Computed values

According to r2SCAN and r2SCAN+rVV10, CaHAsO₄·2H₂O [Cc] (remark: signs depend on the cell's orientation) has a Pockels coefficient (r33) of -1.50 pm/V, a Pockels coefficient (r13) of 0.84 pm/V, a Pockels coefficient (r51) of 0.76 pm/V, a Pockels coefficient (r42) of -0.64 pm/V, a Pockels coefficient (r62) of -0.38 pm/V and a Pockels coefficient (r31) of 0.30 pm/V.
According to r2SCAN, SrMg₂V₂O₈ [I4₁cd] (remark: signs depend on the cell's orientation) has a Pockels coefficient (r33) of 0.66 pm/V, a Pockels coefficient (r13) of -0.18 pm/V and a Pockels coefficient (r51) of 0.17 pm/V.